According to PW6B95-D3(BJ)//ωB97X-D3(BJ), the gas-phase protolysis Al(C2H5)(NH2)2 + NH3 → Al(NH2)3 + C2H6 has a reaction enthalpy at 298 K of -92.3 kJ/mol.
According to HSE06, an O-vacancy defect close to the Al₂O₃ (amorphous)/ZnO(112̄0) heterointerface (depth 2.4 Å in ZnO from interface 2, 4 Zn nearest neighbours) (remark: one site in one model; a metastable level; not converged with the cell's size; this method missed its lab check) has a transition level above valence band of ZnO (+2/+1) of 2.16 eV, a transition level below conduction band of ZnO (+2/+1) of 0.37 eV, a transition level above valence band of amorphous Al2O3 (+2/+1) of 2.75 eV, a transition level below conduction band of amorphous Al2O3 (+2/+1) of 2.69 eV, a transition level above valence band of ZnO (+1/0) of 1.78 eV and a transition level below conduction band of ZnO (+1/0) of 0.74 eV.
At the LDA level, (Sc, Sb) co-doped anatase TiO₂ (1 Sc_Ti + 1 Sb_Ti in 16 f.u.) (stress-free Pm cell, most stable ordering found, in the frame of the ideal anatase cell with a ≤ b) (remark: not checked against measurements) shows a lattice constant a of 3.760 Å, a lattice constant b of 3.764 Å, a lattice constant c of 9.568 Å, a volume per formula unit of 33.86 Å³ and a largest deviation of a cell angle from 90° of 0.1 degrees.
At the r2SCAN level, an O atom (bonded to 3 Ga at 1.85 to 1.89 Å) in amorphous Ga-Zn oxide (Ga:Zn = 5:1) (defect-free, quenched sample 5) (remark: such values missed their lab check; a learned potential made the glass) shows a quadrupole coupling C_Q of ¹⁷O of 5.54 MHz and a field-gradient asymmetry η of 0.22.
At the HISS level, V_O near the a-La₂O₃/a-SiO₂ interface (2.4 Å into the amorphous La2O3 from interface 1, total charge 0, reaction: the O vacancy + H2 → 2 H on its cations) (remark: one path at one site in one model; a doubtful saddle; no saddle lies above both ends; a lower spin state wasn't relaxed; not checked against measurements) shows a reverse barrier of 1.82 eV.
According to r2SCAN, interstitial fluorine at the coincidence boundary between IrAl(110) and the Ta-terminated (0001) surface of WC-type TaN (site of lowest segregation energy, one solute atom per 1.14 nm², near-coincidence match of 9:16 surface cells, in-plane rotation 5.9°, misfit accommodated by straining TaN -0.4% and -4.2%) (remark: an idealized interface, with no sites tried inside the TaN) has a shortest F-Al distance from the solute of 1.76 Å, a shortest F-Ta distance from the solute of 2.05 Å, a Bader charge of the F solute of -0.91 e and a Voronoi volume of the F solute of 10.6 Å³.
According to PBEsol on HSE06 geometries, the (Sr_Hf–Ti_Hf) defect complex in hafnium zirconate (HfZrO₄) (Pc, no. 7) (polar orthorhombic phase, Hf and Zr in alternate (001) planes, charge -1, spin 1/2, about C1 symmetry, nucleus: O with 1 O at 2.07 Å, 2 Zr at 2.15 to 2.40 Å and 2 Hf at 2.16 to 2.27 Å, 2.07 Å from the atom with the most spin) (remark: this charge is never the stable one) has an isotropic ¹⁷O hyperfine coupling a of -55.8 MHz, an axial ¹⁷O hyperfine coupling b (A∥ = a + 2b) of -56.1 MHz, a quadrupole coupling eQVzz/h of ¹⁷O of -5.21 MHz and a net spin on the atom (in its Voronoi cell) of 0.352 electrons.
At the r2SCAN on HSE06 geometries level, Cl on O's site next to Zr on Al's site in alpha-Al2O3 (R-3c) (charge 0, spin 1, about C1 symmetry, nucleus: Al with 6 O at 1.82 to 2.00 Å, 3.72 Å from the atom with the most spin) (remark: the ground state is unsure; the isotropic part lacks core polarization) shows an isotropic ²⁷Al hyperfine coupling a of 11.7 MHz and an axial ²⁷Al hyperfine coupling b (A∥ = a + 2b) of 0.59 MHz.
According to r2SCAN, the coherent Rh(111)/Ru(0001) interface doped with Ni (replacing rhodium 3.3 Å away from the interface, one solute atom every 0.75 nm², ruthenium strained -0.6% and -0.6% to fit a 1:1 ratio of surface cells at 0° rotation) (remark: not checked against measurements; an idealized interface, with no sites tried inside the Ru) has a segregation energy from a substitutional site in bulk Rh (negative if bound) of -0.01 eV.
According to rev-vdW-DF2, the decomposition of surface-bound O₃ to surface-bound O₂ and O on Ir(111) with 2.9 coadsorbed PF₃ per nm² (cell cross-section 1.03 nm^2) (remark: this method missed its lab check on clean surfaces' barriers; no saddle, as the path falls straight to the products; the top lies below the separated reactants or products) has an energy of the proposed path's top above the separately adsorbed products of 2.07 eV and an energy of the proposed path's top relative to the gas-phase reactant of -2.69 eV.
According to r2SCAN+rVV10, HfO₂ (polar orthorhombic, No. 29) doped with Al and V on 3.12% and 3.12% of the cation sites respectively (no applied stress, Hf₃₀AlVO₆₄ quasirandom supercell (one configuration), homogeneous reversal via polar-spacer layer interchange) has a mean travel of the anions relative to the cations of 0.504 Å and an effective charge of an anion over its travel of -1.94 e.
At the LAK on r2SCAN geometries level, cubic ZnS (F-43m) with I/(I+S) = 1.56% (4.0×10²⁰ cm⁻³) (periodic dopants in the neutral charge state, lattice vectors of the r2SCAN-relaxed undoped host, spin-orbit effects omitted) (remark: not checked against measurements) shows a Fermi level above the conduction band edge (undoped host with as many electrons in rigid bands) of 0.680 eV and a density of states at the Fermi level (undoped host with as many electrons in rigid bands) of 1.2e+21 per eV per cm³.
At the LDA level, a bilayer of α-In2Se3-type Al2Se3 (fourfold side down) on α-In2Se3-type Al2Se3 (fourfold side up) in AcBbA AbBcA stacking (bottom-up stacking notation, uppercase anions) (remark: not checked against measurements) shows an energy relative to AcBbA BcCaB stacking of 53.55 meV per unit cell and an interlayer spacing between the facing atomic planes of 3.878 Å.
At the RPBE level, Ti substituting for Al at the coincidence interface of IrAl(110) with O-terminated α-quartz SiO2(0001) (one solute atom per 1.27 nm², matched at 10:6 surface cells, rotated by 0°, SiO2 strained by 1.4% and -0.6%) (remark: not checked against measurements; an idealized interface, with no sites tried inside the SiO2; the partner has distorted) shows a segregation energy from a substitutional site in bulk IrAl (negative if bound) (most stable site) of -1.03 eV.
At the r2SCAN+rVV10 + SOC level, N adatom on a freestanding MoSi₂N₄ monolayer (remark: such values missed their lab check) shows a transition level above valence band (+1/0) of -0.18 eV, a transition level below conduction band (+1/0) of 2.09 eV, a transition level relative to the vacuum level (+1/0) of -5.66 eV, a transition level above valence band (0/-1) of 0.85 eV, a transition level below conduction band (0/-1) of 1.06 eV and a transition level relative to the vacuum level (0/-1) of -4.63 eV.
According to ωB97M-V/SMD//B3LYP-D4, the splitting of the silicon model compound SiH(OH)₂-SiH₃ at the Si-Si bond by the NH₂O⁻ anion in water (associative pathway, 3 additional explicit waters, etchant concentration 1 mol/L) (remark: this method missed its lab check) has a gas-phase electronic part of the Gibbs energy barrier at 25 °C of 39.2 kJ/mol, a continuum solvation part of the Gibbs energy barrier at 25 °C of -11.1 kJ/mol, a zero-point part of the Gibbs energy barrier at 25 °C of -1.7 kJ/mol, a thermal enthalpy part of the Gibbs energy barrier at 25 °C of -2.9 kJ/mol and an entropic (-TΔS) part of the Gibbs energy barrier at 25 °C of 8.5 kJ/mol.